polar orthorhombic (Pca21) Hf0.75Zr0.25O2 with Si on 3.12% of the cation sites (stress-free, one quasi-random Hf23Zr8SiO64 cell, uniform polarization reversal with oxygen crossing the cation planes, through Pbcm) was studied in r²SCAN (remark: the same calculation in r2SCAN+rVV10 missed its lab check; real films switch at far lower fields), where its intrinsic coercive field from max. dE/dP along the path, forward switching equals 19.8 MV/cm and its intrinsic coercive field from the maximum slope of the switching path, backward equals 20.0 MV/cm.